With LAK on r2SCAN geometries, we obtain for an O atom (bonded to 2 Ga and 1 Zn; to 1 Ga and 2 Zn without the defect; 3.23 Å from the defect) at an O vacancy with one H 2.2 Å away (charge -1; as H on metal; the missing O was bonded to 2 Ga and 1 Zn; the metals nearest to the vacant site are Ga at 1.6 Å, Zn at 1.7 Å, Ga at 2.7 Å, Zn at 3.1 Å and Zn at 3.2 Å) in In-Ga-Zn oxide (amorphous, 1:1:2 metal atomic ratio) (remark: such values missed their lab check; a learned potential made the glass; metals trap two of the electrons, and in HSE06 such forms are almost never as stable as charge +1; includes a lasting rearrangement of the glass) a quadrupole coupling C_Q of ¹⁷O of 5.43 MHz.
Calculations on an O atom (bonded to 3 Ga; 2.50 Å from the defect) at an O vacancy with two H 3.9 and 4.1 Å away (charge 0; as two H on metals; the missing O was bonded to 3 Ga; the metals nearest to the vacant site are Ga at 2.1 Å, Ga at 2.1 Å, Ga at 2.8 Å, Ga at 2.9 Å and Ga at 2.9 Å) in amorphous ternary oxide containing indium and gallium in a mole ratio of 1 to 5 with HSE06 on r2SCAN geometries (remark: such values missed their lab check; a learned potential made the glass; includes a lasting rearrangement of the glass) yield a quadrupole coupling C_Q of ¹⁷O of 5.68 MHz.
With HSE06 on r2SCAN geometries, we obtain for an O atom (bonded to 3 Ga; 3.18 Å from the defect) at interstitial H (charge -1; as H on metal; nearest metals Ga at 1.5 Å, Ga at 2.5 Å, Ga at 2.8 Å, Ga at 3.2 Å and Ga at 3.4 Å) in Ga$_{2}$O$_{3}$ with an amorphous structure (remark: such values missed their lab check; a learned potential made the glass; usually not the lowest form at this charge) a quadrupole coupling C_Q of ¹⁷O of 5.27 MHz.
Calculations on an O atom (bonded to 2 Ga and 1 Zn; 2.61 Å from the defect) at an O vacancy holding one H (charge +1; as H on metal; the missing O was bonded to 2 Ga and 1 Zn; nearest metals Ga at 1.6 Å, Ga at 2.0 Å, Zn at 2.5 Å, Zn at 3.1 Å and Zn at 3.3 Å) in amorphous Ga-Zn oxide (Ga:Zn = 1:1) with LAK on r2SCAN geometries (remark: such values missed their lab check; a learned potential made the glass; the sign means little, as η is near 1) yield a quadrupole coupling C_Q of ¹⁷O of 4.50 MHz.
Calculations on an O atom (bonded to 4 Zn; 3.05 Å from the defect) at interstitial H (charge -1; as a hydroxyl; nearest metals Ga at 2.3 Å, Zn at 2.3 Å, Zn at 2.6 Å, Zn at 2.7 Å and Zn at 2.8 Å) in In-Ga-Zn oxide (amorphous, 1:3:6 metal atomic ratio) with HSE06 on r2SCAN geometries (remark: such values missed their lab check; a learned potential made the glass; metals trap two of the electrons, and in HSE06 such forms are almost never as stable as charge +1) yield a quadrupole coupling C_Q of ¹⁷O of -2.16 MHz.
Calculations on an O atom (bonded to 2 In and 2 Zn; 3.72 Å from the defect) at an O vacancy (charge 0; the missing O was bonded to 1 In and 2 Ga; nearest metals In at 1.6 Å, Ga at 1.8 Å, Ga at 2.1 Å, In at 2.9 Å and In at 3.6 Å) in amorphous In-Ga-Zn oxide (In:Ga:Zn = 2:3:1) with r²SCAN (remark: such values missed their lab check; a learned potential made the glass) yield a quadrupole coupling C_Q of ¹⁷O of -1.88 MHz and a field-gradient asymmetry η of 0.68.
With HSE06 on r2SCAN geometries, we obtain for an O atom (bonded to 3 Ga; 3.41 Å from the defect) at interstitial H (charge +1; as a hydroxyl; nearest metals Ga at 2.4 Å, In at 2.6 Å, Ga at 3.1 Å, Ga at 3.2 Å and In at 3.2 Å) in amorphous ternary oxide containing indium and gallium in a mole ratio of 1 to 2 (remark: such values missed their lab check; a learned potential made the glass; includes a lasting rearrangement of the glass) a quadrupole coupling C_Q of ¹⁷O of 5.23 MHz.
Calculations on an O atom (bonded to 1 Ga and 3 Zn; 2.95 Å from the defect) at an O vacancy holding one H (charge +1; as H on metal; the missing O was bonded to 1 Ga and 3 Zn; nearest metals Zn at 1.7 Å, Zn at 2.1 Å, Zn at 2.2 Å, Ga at 3.0 Å and Zn at 3.4 Å) in amorphous ternary oxide containing gallium and zinc in a mole ratio of 1 to 5 with LAK on r2SCAN geometries (remark: such values missed their lab check; a learned potential made the glass) yield a quadrupole coupling C_Q of ¹⁷O of -3.82 MHz.
With HSE06 on r2SCAN geometries, we obtain for an O atom (neighbours Ga at 1.92 Å (which has 5 O), Ga at 1.95 Å (3 O), Zn at 2.04 Å (4 O), Ga at 2.14 Å (6 O); 2.47 Å from the defect) at an O vacancy holding two H (charge 0; as two H on metals; the missing O was bonded to 1 In, 1 Ga and 1 Zn; nearest metals Ga at 1.7 Å, Zn at 2.1 Å, In at 2.3 Å, Ga at 3.3 Å and Ga at 3.7 Å) in amorphous In-Ga-Zn oxide (In:Ga:Zn = 1:4:1) (remark: such values missed their lab check; a learned potential made the glass) a quadrupole coupling C_Q of ¹⁷O of -2.40 MHz and a field-gradient asymmetry η of 0.67.
With LAK on r2SCAN geometries, we obtain for an O atom (bonded to 2 In and 1 Ga; 3.20 Å from the defect) at an O vacancy with one H 3.1 Å away (charge -1; as H on metal; the missing O was bonded to 4 In; the metals nearest to the vacant site are In at 1.7 Å, In at 1.9 Å, In at 2.2 Å, In at 3.1 Å and In at 3.7 Å) in In-Ga-Zn oxide (amorphous, 10:1:1 metal atomic ratio) (remark: such values missed their lab check; a learned potential made the glass; it may ionize in a larger cell; metals trap two of the electrons, and in HSE06 such forms are almost never as stable as charge +1) a quadrupole coupling C_Q of ¹⁷O of 3.06 MHz.
With r²SCAN, we obtain for an O atom (bonded to 1 In and 3 Zn; 3.44 Å from the defect) at an O vacancy (charge 0; the missing O was bonded to 3 In and 1 Zn; nearest metals In at 1.9 Å, Zn at 2.3 Å, In at 2.4 Å, In at 2.5 Å and Zn at 2.8 Å) in In-Ga-Zn oxide (amorphous, 2:1:3 metal atomic ratio) (remark: such values missed their lab check; a learned potential made the glass; it may ionize in a larger cell) a quadrupole coupling C_Q of ¹⁷O of 2.62 MHz and a field-gradient asymmetry η of 0.64.
With LAK on r2SCAN geometries, we obtain for an O atom (bonded to 2 In and 1 Ga at 1.85 to 2.12 Å) in amorphous ternary oxide containing indium and gallium in a mole ratio of 2 to 1 (undefected host, quenched structure no. 4) (remark: such values missed their lab check; a learned potential made the glass) a quadrupole coupling C_Q of ¹⁷O of 5.19 MHz.
With r²SCAN, we obtain for an O atom (bonded to 3 In and 1 Zn; 3.79 Å from the defect) at interstitial H (charge -1; as H on metal; nearest metals In at 1.8 Å, In at 1.9 Å, In at 3.0 Å, In at 3.4 Å and Zn at 3.7 Å) in amorphous In-Zn oxide (In:Zn = 2:1) (remark: such values missed their lab check; a learned potential made the glass; usually not the lowest form at this charge; includes a lasting rearrangement of the glass) a quadrupole coupling C_Q of ¹⁷O of 2.06 MHz and a field-gradient asymmetry η of 0.45.
With r2SCAN with semicore states, we obtain for an O atom (bonded to 3 In at 2.00 to 2.15 Å) in In-Ga-Zn oxide (amorphous, 4:1:1 metal atomic ratio) (undefected host, quenched structure no. 6) (remark: such values missed their lab check; a learned potential made the glass) a quadrupole coupling C_Q of ¹⁷O of 5.65 MHz.
Calculations on an O atom (bonded to 3 Ga; to 2 Ga and 1 Zn without the defect; 3.62 Å from the defect) at an O vacancy (charge +2; the missing O was bonded to 2 Ga and 1 Zn; nearest metals Zn at 1.7 Å, Ga at 2.2 Å, Ga at 2.6 Å, Ga at 3.1 Å and Zn at 3.1 Å) in amorphous ternary oxide containing gallium and zinc in a mole ratio of 2 to 1 with LAK on r2SCAN geometries (remark: such values missed their lab check; a learned potential made the glass; includes a lasting rearrangement of the glass) yield a quadrupole coupling C_Q of ¹⁷O of 5.29 MHz.
Calculations on an O atom (bonded to 1 In and 3 Zn; 3.70 Å from the defect) at interstitial H (charge -1; as a hydroxyl; nearest metals Zn at 2.0 Å, Zn at 2.3 Å, Zn at 2.5 Å, Zn at 2.5 Å and Zn at 2.8 Å) in amorphous ternary oxide containing indium and zinc in a mole ratio of 1 to 5 with HSE06 on r2SCAN geometries (remark: such values missed their lab check; a learned potential made the glass; it may ionize in a larger cell; metals trap two of the electrons, and in HSE06 such forms are almost never as stable as charge +1) yield a quadrupole coupling C_Q of ¹⁷O of 1.72 MHz.
Calculations on an O atom (bonded to 3 In at 2.07 to 2.23 Å) (the higher in coupling of 2 such) in amorphous In2O3 (defect-free, quenched sample 6) with r2SCAN with semicore states (remark: such values missed their lab check; a learned potential made the glass) yield a quadrupole coupling C_Q of ¹⁷O of 5.77 MHz.
With HSE06 on r2SCAN geometries, we obtain for an O atom (bonded to 2 Ga and 1 Zn; 3.46 Å from the defect) at an O vacancy (charge 0; the missing O was bonded to 1 Ga and 2 Zn; nearest metals Ga at 1.5 Å, Zn at 1.6 Å, Zn at 2.5 Å, Ga at 3.2 Å and Ga at 3.5 Å) in amorphous ternary oxide containing gallium and zinc in a mole ratio of 5 to 1 (remark: such values missed their lab check; a learned potential made the glass) a quadrupole coupling C_Q of ¹⁷O of 5.10 MHz.
Calculations on an O atom (bonded to 2 In, 1 Ga and 1 Zn at 1.90 to 2.27 Å) in amorphous In-Ga-Zn oxide (In:Ga:Zn = 3:2:1) (defect-free, quenched sample 3) with r2SCAN with semicore states (remark: such values missed their lab check; a learned potential made the glass; the sign means little, as η is near 1) yield a quadrupole coupling C_Q of ¹⁷O of 3.65 MHz.
Calculations on an O atom (bonded to 3 In at 2.09 to 2.15 Å) in amorphous ternary oxide containing indium and gallium in a mole ratio of 3 to 1 (undefected host, quenched structure no. 5) with LAK on r2SCAN geometries (remark: such values missed their lab check; a learned potential made the glass) yield a quadrupole coupling C_Q of ¹⁷O of 4.47 MHz.
With r2SCAN with semicore states, we obtain for an O atom (bonded to 2 In, 1 Ga and 1 Zn at 1.93 to 2.20 Å) in In-Ga-Zn oxide (amorphous, 1:3:2 metal atomic ratio) (undefected host, quenched structure no. 8) (remark: such values missed their lab check; a learned potential made the glass) a quadrupole coupling C_Q of ¹⁷O of 2.62 MHz.
With HSE06 on r2SCAN geometries, we obtain for an O atom (bonded to 3 In and 1 Zn; 3.65 Å from the defect) at interstitial H (charge -1; as a hydroxyl; nearest metals In at 2.4 Å, In at 2.7 Å, In at 2.8 Å, In at 2.8 Å and Zn at 3.2 Å) in amorphous ternary oxide containing indium and zinc in a mole ratio of 5 to 1 (remark: such values missed their lab check; a learned potential made the glass; it may ionize in a larger cell; metals trap two of the electrons, and in HSE06 such forms are almost never as stable as charge +1; includes a lasting rearrangement of the glass) a quadrupole coupling C_Q of ¹⁷O of 1.60 MHz.
With LAK on r2SCAN geometries, we obtain for an O atom (bonded to 1 In and 3 Zn; 3.84 Å from the defect) at an O vacancy (charge +2; the missing O was bonded to 1 In and 3 Zn; nearest metals In at 1.9 Å, Zn at 2.2 Å, Zn at 2.6 Å, Zn at 3.0 Å and Zn at 3.3 Å) in amorphous ternary oxide containing indium and zinc in a mole ratio of 1 to 1 (remark: such values missed their lab check; a learned potential made the glass; includes a lasting rearrangement of the glass; the sign means little, as η is near 1) a quadrupole coupling C_Q of ¹⁷O of 2.97 MHz.
With r²SCAN, we obtain for an O atom (bonded to 1 In, 1 Ga and 2 Zn; to 1 Ga and 2 Zn without the defect; 3.66 Å from the defect) at interstitial H (charge -1; as a hydroxyl; nearest metals Zn at 2.5 Å, Zn at 2.5 Å, Ga at 2.6 Å, Ga at 2.6 Å and Ga at 2.9 Å) in In-Ga-Zn oxide (amorphous, 1:2:1 metal atomic ratio) (remark: such values missed their lab check; a learned potential made the glass; metals trap two of the electrons, and in HSE06 such forms are almost never as stable as charge +1; includes a lasting rearrangement of the glass; the sign means little, as η is near 1) a quadrupole coupling C_Q of ¹⁷O of -2.90 MHz and a field-gradient asymmetry η of 0.99.
With HSE06 on r2SCAN geometries, we obtain for an O atom (bonded to 1 In, 1 Ga and 1 Zn; 2.90 Å from the defect) at interstitial H (charge +1; as a hydroxyl; nearest metals Zn at 2.3 Å, Zn at 2.4 Å, Zn at 2.5 Å, Ga at 2.6 Å and In at 2.9 Å) in a-InGaZnO$_{4}$ model prepared by cooling at 3 K/ps (remark: such values missed their lab check; a learned potential made the glass; includes a lasting rearrangement of the glass) a quadrupole coupling C_Q of ¹⁷O of 5.17 MHz.
Calculations on an O atom (bonded to 2 In and 2 Zn; 3.46 Å from the defect) at an O vacancy (charge +2; the missing O was bonded to 2 In and 2 Zn; nearest metals In at 2.0 Å, In at 2.2 Å, Zn at 2.6 Å, Zn at 2.9 Å and Zn at 3.1 Å) in In-Ga-Zn oxide (amorphous, 3:1:1 metal atomic ratio) with HSE06 on r2SCAN geometries (remark: such values missed their lab check; a learned potential made the glass; includes a lasting rearrangement of the glass) yield a quadrupole coupling C_Q of ¹⁷O of -2.30 MHz.
Calculations on an O atom (bonded to 1 In, 1 Ga and 2 Zn; 3.41 Å from the defect) at an O vacancy with one H 2.3 Å away (charge -1; as H on metal; the missing O was bonded to 2 In and 1 Zn; the metals nearest to the vacant site are In at 1.6 Å, In at 1.8 Å, Zn at 2.3 Å, Zn at 2.8 Å and Zn at 3.3 Å) in In-Ga-Zn oxide (amorphous, 2:1:2 metal atomic ratio) with r²SCAN (remark: such values missed their lab check; a learned potential made the glass; metals trap two of the electrons, and in HSE06 such forms are almost never as stable as charge +1) yield a quadrupole coupling C_Q of ¹⁷O of -1.68 MHz and a field-gradient asymmetry η of 0.56.